transition-state theory on optB88-vdW//r²SCAN+rVV10 predicts that the reaction O-H* + WCl5 → O-WCl4* + HCl at a full inhibitor layer of (dimethylamino)trimethylsilane (bound by SiMe3(NMe2) + H* → SiC3H9* + C2H7N; 2.8 per nm²), less one molecule per cell, on amorphous SiO2 with 4.1 OH per nm² (1.45 nm² cell, gas at 10 Pa) (remark: not checked against measurements; from a constrained structure, not a true saddle; one patch of a glass that a learned potential made; the slab has a lower form; with estimated vibrations) has a log₁₀ of the net reaction rate per surface site (s⁻¹) at 250 °C, side reactions ignored of 1.1, a log₁₀ of the net reaction rate per surface site (s⁻¹) at 400 °C, side reactions ignored of 0.8 and a log₁₀ of the net reaction rate per surface site (s⁻¹) at 550 °C, side reactions ignored of 0.6.
transition-state theory on HSE06-D3(BJ)//r²SCAN+rVV10 gives the reaction N-H* + MoOF4 → N-MoF4(OH)* on amorphous Si3N4 with 4.3 NH2 and 4.3 NH per 100 Å² of surface (1.16 nm² cell, gas at 10 Pa) (remark: r2SCAN+rVV10 missed its lab check on sticking probabilities; a higher saddle may lie on the way; an electron probably moves on adsorption; its edge-sharing tetrahedra may be unusually reactive; one patch of a glass that a learned potential made; the product can fall back, so it assumes a further step that takes 1 s; the saddle may be that of another motion; the slab has a lower form; with estimated vibrations) a log₁₀ of the net reaction rate per surface site (s⁻¹) at 150 °C, side reactions ignored of -15.2, a log₁₀ of the net reaction rate per surface site (s⁻¹) at 250 °C, side reactions ignored of -12.3, a log₁₀ of the net reaction rate per surface site (s⁻¹) at 350 °C, side reactions ignored of -11.2 and a log₁₀ of the net reaction rate per surface site (s⁻¹) at 450 °C, side reactions ignored of -11.3.
transition-state theory on optB88-vdW//r²SCAN+rVV10 predicts that the reaction HfCpCl3 → C5H4Cl3Hf* + H* (by C-H scission; HfCpCl3 = trichloro(cyclopentadienyl)hafnium) at a full inhibitor layer of acetylacetone (enol) (bound by Hacac → C5H7O2* + ½ H2; 2.5 per nm²) on bare Ru(0001) (1.57 nm² cell, gas at 10 Pa) (remark: not checked against measurements; assumes that the H is carried off; the inhibitors move aside, over an unknown barrier; with estimated vibrations) has a log₁₀ of the net reaction rate per surface site (s⁻¹) at 150 °C, side reactions ignored of -1.7, a log₁₀ of the net reaction rate per surface site (s⁻¹) at 250 °C, side reactions ignored of -1.8 and a log₁₀ of the net reaction rate per surface site (s⁻¹) at 350 °C, side reactions ignored of -1.8.